Computed values

According to ωB97M-V//PBE0-D3(BJ), the gas-phase reaction [AlMe2(vinyl)]2 → 2 AlMe2(vinyl) (remark: not checked against measurements) has a ΔH_298K of dissociation of 114.1 kJ mol⁻¹, a reaction free energy at 298 K and 1 bar of 48 kJ mol⁻¹, a reaction free energy at 500 K and 1 bar of 5 kJ mol⁻¹ and a reaction free energy at 700 K and 1 bar of -35 kJ mol⁻¹.
According to r2SCAN with HSE06 band edges + a polaron self-interaction correction, a substitutional Be impurity at the Al site in monoclinic GaAl₇N₈ in No. 8 (an ordered alloy, on the 4b site with 4 N neighbours at a mean 1.89 Å) (remark: such peaks were too low in GaN; this method missed its lab check on levels) has a PL band maximum ħω_max for radiative capture of a CBM electron in charge state 0 of 2.93 eV.
At the HSE06 on r2SCAN+rVV10 geometries level, a free-standing (110) slab of tetragonal (P42/nmc) Hf₀.₅Zr₀.₅O₂ with 4 cation layers (indexed on a 3.6 × 3.6 × 5.2 Å cell, Hf and Zr in alternate planes, with 2 H2O taken up on each face per 26 Å² cell) (remark: not checked against measurements) shows an excess energy over the bulk monoclinic (P21/c) polymorph and free H₂O molecules at 0 K of 72.8 meV per cation and a polymorph energy of the bulk from which the slab was cut, measured from the monoclinic (P21/c) bulk of 124.8 meV per cation.
According to ωB97M-V//ωB97X-D3(BJ), the gas-phase dissociation TiCl(OMe)3⁺ → Ti(OMe)3 + Cl⁺ (remark: not checked against measurements) has a reaction energy for dissociation at 0 K of 7.77 eV.
According to r2SCAN-D4/SMD//B3LYP-D4 with no outer waters, the aqueous equilibrium [MoO3(OH)]⁻ + C6H6O2 ⇌ [MoO2(C6H4O2)(OH)(H2O)]⁻ (ligand, in any protonation state: catecholate) (remark: not checked against measurements, and ωB97M-V/SMD's mean absolute error on binding constants is 8.1 log units) has a log_10 K (25 °C) of 1.6.
At the rev-vdW-DF2 level, SiH₂I₂* → SiHI₂* + H* on the Ni/Si-terminated NiSi(010) surface (lattice parameters b < a < c) (remark: not checked against measurements; a bond is so stretched that an adsorbate may be little more than its pieces) shows an energy of reaction with all species adsorbed separately of -0.71 eV.
According to rev-vdW-DF2, the reaction IrCp(CO)* → Ir(CO)* + (Cp)* on Si-terminated IrSi(011) (axes b < a < c) (remark: this method missed its lab check) has an E_TS − E_IS, with the adsorbed reactant as initial state of 0.36 eV.
According to RPBE, Ti (hcp) bicrystal with a (101̄1) symmetric tilt boundary, rotation axis [12̄10] (remark: not checked against measurements) has a work of separation of the interface of 3.41 J/m².